Calculated properties

nickel diselenide in P6$_{3}$/mmc was studied in DFT (LDA) (remark: doubtful: it includes the strain energy of another functional's geometry), where its ΔE relative to the pyrite structure equals 188.9 meV/atom.